Calculated properties

SrHgSiS4 (Ama2) | r2SCAN+rVV10 | formation energy: -1.17 eV/atom
AsCdTl (P3m1) | r2SCAN | formation energy: -0.07 eV/atom
As₅Cs₂S₉Tl (P1) | r2SCAN | formation energy: -0.45 eV/atom
PbVO4 (P-3) | r2SCAN | formation energy: -1.92 eV/atom
Heusler ScCu2Ga (Fm-3m) | r2SCAN | formation energy: -0.40 eV/atom
Rb2TlI2Br (P-3m1) | r2SCAN | formation energy: -1.45 eV/atom
KTa2S4 (Pmm2) | r2SCAN | formation energy: -1.40 eV/atom
ordered SrBiI₀.₅Br₀.₅ (P4mm) | rev-vdW-DF2 | formation energy: -1.32 eV/atom
H₂NSSb (Immm) | optB86b-vdW | formation energy: -0.17 eV/atom
V3PN (Cmcm) | r2SCAN+rVV10 | formation energy: -1.10 eV/atom
ZrNb6 (R-3m) | r2SCAN | formation energy: 0.05 eV/atom
Ge₂PbSSe₂ (Ama2) | r2SCAN+rVV10 | formation energy: -0.35 eV/atom
CsSb₂ (C2/m) | r2SCAN+rVV10 | formation energy: -0.43 eV/atom
PoS₂ (R3̄m) | r2SCAN+D4 | formation energy: -0.07 eV/atom
CaCdO₂ (P4/mmm) | r2SCAN | formation energy: -2.25 eV/atom
AsNbSi (P4/nmm) | r2SCAN+rVV10 | formation energy: -0.68 eV/atom